* Pt2NiZn (space group I4/mmm), (100) surface, 5.8 Å film: TM (remark: doubtful: it includes the strain energy of another functional's geometry) surface energy σ 2.39 J m-2
* tetragonal WMo2Cr (space group P4/mmm), (110)-oriented surface, film 6.5 angstroms in thickness: DFT-PBEsol surface energy σ 3.30 J m-2
* triclinic Ca2AgTeO6 (space group P1), S substitutional on O (site 4 of 6), 1 of 18 replaced: DFT (r2SCAN) (remark: doubtful: it includes the strain energy of another functional's geometry) substitution energy E_sub 2.45 eV
* PbCd2STe2 (space group P3m1), (11-20) surface, 7.0 Å film: DFT (r2SCAN) ionization energy 5.28 eV
* Sr2ZnGa3Al4 (space group P-4m2), Au substituting for Ga (4-fold site), 1 in 12: optB86b-vdW (remark: doubtful: it includes the strain energy of another functional's geometry) substitution energy E_sub -0.67 eV
* 3C-AlN, Cr substitutional on Al, 1 of 27 replaced: vdW-DF-cx (remark: doubtful: it includes the strain energy of another functional's geometry) substitution energy E_sub 3.51 eV
* tetragonal Hf5AlPb2 (space group I4/mcm), (101)-oriented surface, film 9.8 angstroms in thickness: PET-MAD-S 1.6 (machine-learned potential) surface energy σ 1.66 J m-2
* monoclinic ZrTiN (space group C2/m), (010)-oriented surface, film 9.5 angstroms in thickness: DFT (r2SCAN) computed bandgap 0.00 eV
* pyrite-type PbO2 (space group Pa-3), Al substitutional on Pb, 1 of 16 replaced: PBEsol+SOC (remark: doubtful: the run may have ended in a false, metastable or unconverged electronic or spin state) net μ_spin per cell 0.004 μ_B, maximum atom-resolved spin moment 0.007 μ_B
* orthorhombic Cd2ZnS3 (space group Pmn21), (010)-oriented surface, film 12.1 angstroms in thickness: hybrid DFT (HSE06) surface energy σ 0.43 J m-2
* monoclinic NbMo2Pt4Al4 (space group Cm), neutral Pt vacancy (next to 2 Al, 2 Mo, 2 Nb and 6 Pt), periodic cell with 33 atoms: DFT (LDA) (remark: doubtful: the average over energy may be far from the value at the Fermi level itself, and can even change the other way) density of electronic states g(E) within roughly 0.4 eV on either side of the Fermi level 0.690 states/eV per atom
* orthorhombic Ca2MgSe3 (space group Immm), (100)-oriented surface, film 6.1 angstroms in thickness: r2SCAN+D3(BJ)-ATM ionization energy 4.24 eV